Simulation summary

Q: What does HSE06-D3(BJ)//r²SCAN+rVV10 give for the reaction O-H* + Hf(NEtMe)4 → O-Hf(NEtMe)3* + HNEtMe (Hf(NEtMe)4 = tetrakis(ethylmethylamido)hafnium) on a-WO3 surface (4.1 OH nm⁻²) representing the native oxide of tungsten (cell footprint 1.46 nm²) (remark: not checked against measurements; one patch of a glass that a learned potential made)?
A: The E(adsorbed products) − E(separated reactants) is -2.71 eV, the energy of the separated products relative to the separated reactants is -1.83 eV, the E(separated products) − E(separated reactants), with the surface annealed is -2.23 eV and the by-product desorption energy is 0.89 eV.

Q: What does HSE06 on r²SCAN geometries give for a Ga atom (bonded to 5 O; 3.71 Å from the defect) at interstitial H (charge -1; as H on metal; nearest metals Ga at 1.6 Å, Zn at 1.8 Å, Ga at 2.9 Å, Ga at 3.2 Å and Zn at 3.2 Å) in non-crystalline Ga-Zn oxide of metal composition Ga:Zn = 2:1 (remark: such values missed their lab check; a learned potential made the glass; usually not the lowest form at this charge; includes a lasting rearrangement of the glass)?
A: The ⁷¹Ga quadrupolar coupling constant C_Q is -14.0 MHz.

Task: estimate the RPBE//rev-vdW-DF2 result for the reaction MoH((CH3)3CN)2Cl* + H* → Mo((CH3)3CN)2Cl* + H2* on Mo(110) (remark: this method puts whole depositions too far uphill; a ligand is bound by another atom than usual).
Answer: energy of reaction with all species adsorbed separately 1.05 eV

Q: What does r²SCAN+rVV10 give for a cluster of 5 Al atoms on the bare GaN(10-10) surface (no reaction with the surface) (remark: this method missed its lab check)?
A: The energy of the heaped or upright form less the flat-lying form is 0.90 eV.

Task: estimate the HSE06 ΔSCF on r²SCAN+rVV10 geometries result for a surface O atom (bonded to 5 Al; 2.2 Å below the adsorbate-free surface's top heavy atom; one of 2 alike) beside reacted InMe3 (split into CH3In (on O) and 2 × CH3 (on Al)) on bare α-Al2O3(0001) (coverage 0.73 per nm²) (remark: its lab check passed, but had no case like this; other products may be lower).
Answer: oxygen 1s ionisation energy referred to the adsorbate-free surface's vacuum level after calibration against a single measured line 535.61 eV and ΔBE(O 1s) vs. the substrate peak 0.38 eV

Task: estimate the transition-state theory on HSE06-D3(BJ)//r²SCAN+rVV10 result for methoxo(methyl)bis(methylcyclopentadienyl)hafnium adsorbed on a full inhibitor layer of butylphosphonic acid (bound by BuPO3H2 + OH* → PC4H10O3* + H2O; 3.3 per nm²) on amorphous HfO2 with 6.7 OH per nm² (1.19 nm² cell, gas at 10 Pa) (remark: not checked against measurements; one patch of a glass that a learned potential made; with estimated vibrations).
Answer: common logarithm of the fraction of sites occupied by the intact molecule at equilibrium at 250 °C, disregarding reactions -6.8

Q: What does HISS + one-dimensional multiphonon theory with HSE06 coupling give for Ru substituting for Al in wurtzite AlN (spin magnetic moments of 2 and 3 μB in charge states -1 and -2, respectively) (remark: the spin is unsure; a lower electronic state was found; the carrier changes its orbital on the way; other routes probably dominate; such values missed their lab check badly, and real capture can be far faster)?
A: The electron trapping cross-section at 300 K, direct multiphonon mechanism, trap charge -1 before capture is 1.9e-22 cm².

Q: What does ωB97M-V/SMD//B3LYP-D4 give for the reaction in which aqueous peracetic acid oxidizes the germanium–hydrogen bond of the Ge(SiH3)2(OH)-H cluster model for SiGe (one-step oxidation pathway at c_etchant = 1 M, model with 3 additional explicit H₂O) (remark: this method missed its lab check; probably too high, as this functional overestimates saddles with a long O-O bond)?
A: The relative Gibbs free energy of the TS (separated reactants = 0, 25 °C, forms Ge-O and H-O, breaks Ge-H and O-O, transfers 2 H) is 126.6 kJ mol⁻¹.

Task: estimate the GGA-PBEsol result for the Cu solute atom at the (0001) surface of hexagonal Ru [P63/mmc, hexagonal] (unreconstructed vicinal (01-19) surface, close-packed A-type step (square microfacet), alternating A and B steps, average terrace width 10.5 Å, one Cu per 8.1 Å of step length, relative to Cu substituting for a surface-layer Ru atom at the terrace center) (remark: not checked against measurements).
Answer: site energy for substitution of a step-edge Ru atom -0.41 eV, relative energy of the solute on a first-layer Ru lattice site at the base of the step 0.34 eV, site energy of the solute adsorbed at the step, with a bulk reservoir for the extra ruthenium atom -0.28 eV and terrace adatom site energy E_site (bulk reference for the extra host Ru atom) 0.60 eV

Q: What does HSE06//r²SCAN+rVV10 give for (-111) surface of hydroxylated monoclinic ZrO2, 4.5 bridging OH groups per nm², following adsorption of 6.0 HCl per nm² (simulation cell with a 1.33 nm² cross-section parallel to the surface) (remark: a rebuilt layer, which a real surface needn't reach)?
A: The valence band maximum of the slab relative to vacuum is -8.38 eV and the conduction band edge position of the slab vs. vacuum is -3.52 eV.

Q: What does scalar-relativistic CCSD(T) give for an isolated pair of neutral Ar and Rb atoms (lowest electronic state found, classical scattering by the repulsive part of the potential, by centre-of-mass energy) (remark: not checked against measurements)?
A: The σMT(E = 100 eV) is 4.57 Å², the σMT(E = 300 eV) is 2.55 Å² and the σMT(E = 1000 eV) is 1.20 Å².

Task: estimate the B2GP-PLYP-D3(BJ)//ωB97X-D3(BJ) result for dissociative electron attachment to gas-phase AlF3(C2H4) yielding AlF2(C2H4)⁻ + F (remark: not checked against measurements).
Answer: thermodynamic threshold (T = 0 K) 4.49 eV

Task: estimate the transition-state theory on r²SCAN+rVV10 result for the reaction MoOF4 → MoOF4* (in which the surface's Si-H bond parts) on Si(100)-(2×1), with one H on each dimer atom (1.18 nm² cell, gas at 10 Pa) (remark: this method missed its lab check on sticking probabilities; a higher saddle may lie on the way; a spin crossing wasn't calculated; an electron probably moves on adsorption; its electronic state is in doubt; the path was followed in a higher electronic state; with estimated vibrations).
Answer: log10 of the pre-exponential factor for the reaction from the adsorbed state in s⁻¹ at 250 °C 12.9 and log10 of the first-order rate constant for reaction of the adsorbed species, in s⁻¹, at 250 °C 0.5

Task: estimate the r²SCAN result for an O atom (neighbours Ga at 1.81 Å (which has 4 O), Zn at 1.93 Å (4 O), Ga at 1.95 Å (4 O); 2.59 Å from the defect) at interstitial H (charge -1; as H on metal; nearest metals Ga at 1.6 Å, Zn at 2.0 Å, Zn at 2.4 Å, Ga at 3.1 Å and Zn at 3.1 Å) in a-InGaZnO4 (cooling rate 3 K/ps) (remark: such values missed their lab check; a learned potential made the glass; usually not the lowest form at this charge).
Answer: C_Q(¹⁷O) 3.54 MHz and asymmetry ηQ of the quadrupole coupling tensor 0.81

Task: estimate the HSE06-D3(BJ)//r²SCAN+rVV10 with a ωB97M-V cluster correction result for the etch step (*O)Si(CH3)3 + HF(g) + NH3(g) → *OH + NH3(g) + SiF(CH3)3(g) (HF breaking the last Si-O back bond, with NH3 as the proton's relay) on α-cristobalite SiO2(101) at a single-silanol coverage of 4.9 groups/nm² (computational cell spanning 1.63 nm² in the surface plane) (remark: r2SCAN+rVV10 missed its lab check on barriers; a higher saddle may lie on the way; a lower path may exist; other bonds change too; the saddle covers only a later part of the step; the saddle covers only part of the step).
Answer: reverse barrier height measured from the adsorbed product state 0.90 eV

Q: What does r²SCAN + spin-orbit coupling give for tetragonal Au2CaGe2 [I4/mmm, tetragonal] (r2SCAN-optimized geometry)?
A: The ρλ along the a axis at constant λ is 17.3 ×10⁻¹⁶ Ω m², the (ρ₀λ)_c, constant mean free path is 11.3 ×10⁻¹⁶ Ω m² and the ρλ product (constant mean free path, from the direction-averaged conductivity) is 14.7 ×10⁻¹⁶ Ω m².

Task: estimate the PBEsol (partly with r²SCAN force constants) + T-matrix and Boltzmann transport result for H in an interstitial position in cubic BAs [F-43m, cubic] (defect charge -1, carrier-phonon scattering not included) (remark: the same calculation in r2SCAN missed its lab check on dopants that give free carriers; from a small supercell, whose images affect the defect strongly).
Answer: threshold defect concentration (10% decrease in lattice thermal conductivity κ_lat, 300 K) 1e+18 cm⁻³ and threshold defect concentration (50% decrease in lattice thermal conductivity κ_lat, 300 K) 1.1e+19 cm⁻³

Task: estimate the optB88-vdW//rev-vdW-DF2 result for the reaction Si(CH3)2(OCH(CH2N(CH3)2)(CH3))* → dmap* + Si(CH3)2* on Cu(111) (dmap: 1-dimethylamino-2-propoxide) (remark: the same calculation in rev-vdW-DF2 missed its lab check).
Answer: transition-state energy relative to the adsorbed reactant 1.18 eV

Task: estimate the ωB97X-D3(BJ) result for the ligand-exchange pathway from Co(CH2CHCH2)(CO)3 + AlH3 to CoH(CO)3 + AlH2(CH2CHCH2) in the gas phase.
Answer: length of the new cobalt–hydrogen bond in the first reaction product 1.50 Å, Co-H Mayer BO (bond formed, product 1) 0.70, q_Hirshfeld(Co) in product 1 -0.07 e, r_Al–C (new bond in product 2) 2.01 Å, Mayer bond order of the new Al-C bond in the second product 1.56 and charge on the aluminum centre in the second product by Hirshfeld partitioning 0.39 e

Q: What does rev-vdW-DF2//r²SCAN+rVV10 give for the reaction Zr* + 4 F* + Htfac(g) → Zr vacancy + ZrF3(tfac)(g) + HF(g) (tfac = trifluoroacetylacetonate) at a top Zr atom (originally bonded to 6 F) on ZrF4 (β polymorph), (100) surface (simulation cell with a 1.54 nm² cross-section parallel to the surface) (remark: r2SCAN+rVV10 missed its lab check on which materials etch)?
A: The overall reaction energy per removed atom is 2.55 eV.

Task: estimate the harmonic transition-state theory on rev-vdW-DF2 result for the surface reaction TiCpCl3(ads) + Al(CH3)2Cl(ads) → TiCpCl2(ads) + Al(CH3)2Cl2(ads) on Al-terminated γ-TiAl(110) (remark: this method missed its lab check on barriers; the program warned about an electronic state; only an estimate, as no saddle converged; further bonds break past the saddle).
Answer: common logarithm of the rate constant of the back reaction in s⁻¹ per site, at 300 °C and unit coverages 2.9

Q: What does transition-state theory on rev-vdW-DF2//r²SCAN+rVV10 give for the reaction Co(CO)3(NO) → Co(CO)2(NO)* + CO on amorphous Si3N4 with 4.3 NH2 and 4.3 NH per nm² (1.16 nm² cell, gas at 10 Pa) (remark: this method missed its lab check on sticking probabilities; its edge-sharing tetrahedra may be unusually reactive; one patch of a glass that a learned potential made; the adsorbed and transition states count from slightly different forms of the surface; the slab has a lower form)?
A: The common logarithm of the net per-site reaction rate in s⁻¹ at 150 °C, competition from other reactions ignored is -8.1, the common logarithm of the net per-site reaction rate in s⁻¹ at 250 °C, competition from other reactions ignored is -6.6, the common logarithm of the net per-site reaction rate in s⁻¹ at 350 °C, competition from other reactions ignored is -5.5 and the common logarithm of the net per-site reaction rate in s⁻¹ at 450 °C, competition from other reactions ignored is -4.7.

Task: estimate the RPBE + defect scattering theory result for cubic AlPt [P213, cubic] (remark: not checked against measurements; this defect holds the excess only above a site fraction of about 6e-06 at 400 °C; only the initial slope, as a whole at.% may add far less; may not be converged with the cell's size).
Answer: residual resistivity per at.% excess Al in the dilute limit, with Al_Pt antisite defects 31.7 μΩ·cm

Task: estimate the r²SCAN+rVV10 result for antipolar orthorhombic (Pbca) Hf0.5Zr0.5O2 doped with 6.25 cat.% Y, charge-compensated by oxygen vacancies on 1.56% of the O sites (in-plane lattice fixed to the polar phase's (001) plane at +1% biaxial strain, most stable orientation of this phase, one Hf15Zr15Y2O63 special quasirandom structure).
Answer: effective CN of Y 6.4, mean interatomic distance from Y to its bonded neighbors 2.262 Å, effective CN of Hf 6.8, mean interatomic distance from Hf to its bonded neighbors 2.138 Å, effective CN of Zr 6.7 and mean interatomic distance from Zr to its bonded neighbors 2.151 Å